DFT results

rev-vdW-DF2 predicts that MoO2 [Fm-3m] has a net magnetic moment μ of 0.67 μB/atom.
PBEsol predicts that AuAg2Bi2 [No. 64] (at 1 GPa) has a near-Fermi-level density of states (DOS, window half-width ≈ 0.2 eV) of 0.412 states/eV per atom.
r2SCAN predicts that ZrSiC2 [No. 156] (+2% biaxial strain in the (0001) plane) has a minimum optical phonon frequency ω_min at the Γ point (imaginary modes negative) of 56.87 cm-1.
PBE+D3(BJ) predicts that BAl2N3 [Immm] has a hole effective mass (harmonic mean over directions) of 0.591 m_e.
PBEsol gives Li2TaNbS6 [No. 146] a conduction-band effective mass of 0.50 m_e.
PET-OMat-S (machine-learned potential) predicts that Na2Sb2TeSe3 [No. 6] (-3% biaxial strain in the (001) plane) has an E(ε) − E(0) of 11.45 meV/atom and a mean biaxial stress (tension positive) of -2.218 GPa.
PBEsol gives dipraseodymium trioxide [No. 191] a net magnetic moment μ of 0.79 μB/atom.
PBE gives TiGeO4 [No. 31] (on the lattice of SnGeO4) a minimum optical phonon frequency ω_min at the Γ point (imaginary modes negative) of -90.17 cm-1, a mean electronic dielectric constant ε_∞ of 6.214 and a mean long-wavelength refractive index of 2.493.